Computed values

formula, case, theory, Mo-H bond length within the adsorbate [Å], longest C-C bond length within the adsorbate [Å], longest C-O bond length within the adsorbate [Å]
Mo(CH2CHCH2)Cp(CO)2 adsorbed on Mo(110) precovered with 9.1 CO per nm², slab area 1.75 × 10⁻¹⁴ cm² per cell, rev-vdW-DF2, 1.94, 1.49, 1.34